DFT results

Ti$_{2}$Ir$_{2}$In (space group No. 127) by r²SCAN => heat of formation -0.8 eV per atom
Ca$_{2}$SbI (space group No. 156), on the lattice of Ca2BiI by PBEsol => calculated minimum direct band gap 1.929 eV
Sr$_{6}$SnO$_{8}$ (space group No. 225) by LDA => volume per atom 17 Å³ per atom
Ga$_{3}$Al$_{5}$PAs$_{7}$ (space group No. 160) by r²SCAN => heat of formation -0.6 eV per atom
K2TeI2Br2 (space group Amm2) by PET-OMAD-S (machine-learned potential) => heat of formation -1.1 eV per atom
C$_{6}$H$_{12}$N$_{2}$PdS$_{4}$ (space group No. 2), at 3 GPa by rVV10 => calculated band gap 1.8 eV
Ni$_{5}$CuIn$_{9}$ (space group No. 157) by BEEF-vdW (remark: doubtful: it includes the strain energy of another functional's geometry) => heat of formation -0.1 eV per atom
TiAg$_{2}$Al (space group No. 225) by SevenNet-0 (machine-learned potential) (remark: without LO-TO splitting) => highest Γ-point phonon frequency 199 1/cm
GaAl7P2As6 (space group Pm), +2% biaxial strain in the (100) plane, other dimensions held by GLLB-SC => electron effective mass 0.22 mₑ
SrPb$_{2}$Te$_{3}$ (space group No. 164), on the lattice of SrSn2Te3 by r2SCAN+rVV10 => calculated band gap 1.5 eV
GaPbBi2 (space group Fm-3m) by LDA => heat of formation 0.1 eV per atom
MgZnSn$_{2}$Sb$_{4}$ (space group No. 82) by HISS => calculated minimum direct band gap 1.057 eV